amino-functionalized HfO2(001) (monoclinic phase, μ-NH2 coverage 3.8/nm², μ-OH coverage 3.8/nm²), reaction O-H* + MoCl5 → O-MoCl4* + HCl, supercell area of 1.06 nm²
functional: rev-vdW-DF2//r2SCAN+rVV10
remark: r2SCAN+rVV10 missed its lab check on barriers; the slab has a lower form
transition-state energy (relative to the separated reactants): -0.99 eV
largest barrier from a minimum on the path itself: 0.88 eV

TiN(111), with a full layer of O in the places of the next N, and H on one O in three, carrying the product of O-H* + CoCp(CO)2 → O-Co(CO)2* + CpH, reaction Co(CO)2* + H2 → CoH(CO)2* + H* (with that H on an atom that held the fragment), supercell area of 0.93 nm²
functional: optB88-vdW//r2SCAN+rVV10
remark: not checked against measurements; includes a rearrangement of the surface; the precursor's own reaction is doubtful
activation barrier (from the adsorbed state): 0.65 eV